Simulation summary

TiV$_{2}$C$_{2}$ [R$\bar{3}$m, No. 166], (11$\bar{2}$0) face, film 8.8 angstroms in thickness by DFT-HSE06 -> work function 3.33 eV
La$_{8}$Sb$_{5}$Te [I$\bar{4}$, No. 82], substitutional molybdenum on the antimony site (site 2 of 2), 1 of 10 replaced by AM05 -> density of states within about 0.4 eV of the Fermi level 0.886 states/eV per atom
BaMgCu$_{2}$ [R$\bar{3}$m, No. 166], (11$\bar{2}$0) face, film 4.5 angstroms in thickness by TM (remark: doubtful) -> density of states within about 0.2 eV of the Fermi level 0.409 states/eV per atom
MoCo2Al [P4/mmm] by PET-OMat-S (machine-learned potential) -> bulk modulus 207 GPa
La$_{5}$Co$_{2}$Te [Fmmm, No. 69], substitutional selenium on the tellurium site, 1 of 4 replaced by DFT-r2SCAN (remark: doubtful: this method may have relaxed the cell to another structure than the given one) -> density of states within about 0.4 eV of the Fermi level 0.960 states/eV per atom
β′-Mg$_{9}$Si$_{5}$, substitutional bismuth on the magnesium site (11-fold site), 1 of 18 replaced by DFT-HSE06 -> density of states within about 0.4 eV of the Fermi level 0.132 states/eV per atom
TiCo$_{2}$Al [P4/mmm, No. 123], substitutional niobium on the titanium site, 1 of 8 replaced by DFT-r2SCAN -> substitution energy 0.88 eV
RuIr$_{2}$Co$_{2}$ [P$\bar{3}$m1, No. 164], (10$\bar{1}$0) face, film 9.2 angstroms in thickness by DFT (LDA) -> magnetic moment 0.65 μB/atom
Pd3Pt2Ag3 [Amm2] by HISS -> density of states within about 0.4 eV of the Fermi level 0.452 states/eV per atom
NbRuNiAl [I$\bar{4}$m2, No. 119] by DFT-PBEsol -> elastic constant C13 198.5 GPa, elastic constant C33 274.1 GPa, elastic constant C44 92.93 GPa, Poisson's ratio (Hill average) 0.361, longitudinal speed of sound in a polycrystal 6.030 km/s, transverse speed of sound in a polycrystal 2.812 km/s
MgZn$_{4}$S$_{4}$Se [Imm2, No. 44], substitutional gallium on the magnesium site, 1 of 5 replaced by vdW-DF2 (remark: doubtful: the moment doesn't fit the electron count, so bands are partly filled on this k-mesh) -> net spin moment of the cell 0.882 μB, largest spin moment on one atom 0.225 μB
Ca$_{2}$PtP [Amm2, No. 38], (010) face, film 6.4 angstroms in thickness by DFT-r2SCAN -> surface energy 0.95 J/m2
Ta$_{4}$Pt$_{4}$Si$_{3}$Ge [Pm, No. 6] by SevenNet-0 (machine-learned potential) -> shear modulus (Hill average) 9.07 GPa, Young's modulus (Hill average) 26.80 GPa, highest zone-centre vibration of the computed cell 372.9 cm⁻¹, Poisson's ratio (Hill average) 0.477, longitudinal speed of sound in a polycrystal 3.780 km/s, transverse speed of sound in a polycrystal 0.786 km/s
Cs$_{2}$TaBr$_{2}$I$_{4}$ [C2/m, No. 12] by vdW-DF2 (remark: doubtful: it includes the strain energy of another functional's geometry) -> formation energy -1.36 eV/atom
Na$_{2}$AuCoO$_{4}$ [Amm2, No. 38] by MACE-MPA-0 (machine-learned potential) (remark: not the ground state) -> shear modulus (Hill average) 19.25 GPa, Young's modulus (Hill average) 50.14 GPa, Poisson's ratio (Hill average) 0.302, longitudinal speed of sound in a polycrystal 3.642 km/s, transverse speed of sound in a polycrystal 1.939 km/s, elastic Debye temperature 262.5 K
YPd$_{2}$Ga, (100) surface slab, thickness t ≈ 7 Å by HISS -> density of states within about 0.2 eV of the Fermi level 0.516 states/eV per atom